DFT results

With MS-PBEl, we obtain for CuNiO2 in C2/c a DOS within ~0.2 eV of E_F of 0.297 states/eV per atom, an electron spin polarization in an energy window around E_F of 96.95 % and a largest local spin magnetic moment μ_spin of 1.013 Bohr magnetons. With DFT-r2SCAN, we obtain for Co6Al in R-3 a DOS within ~0.2 eV of E_F of 0.970 states/eV per atom, an electron spin polarization in an energy window around E_F of -69.63 % and a largest local spin magnetic moment μ_spin of 1.903 Bohr magnetons. Calculations on BaLaFeAsO6 in Cm with PBEsol+SOC yield a DOS within ~0.2 eV of E_F of 0.475 states/eV per atom, a largest local spin magnetic moment μ_spin of 3.508 Bohr magnetons and a maximum absolute local orbital moment of 0.135 Bohr magnetons. With MS2, we obtain for ScZr2In3 in Cmmm a DOS within ~0.2 eV of E_F of 0.768 states/eV per atom.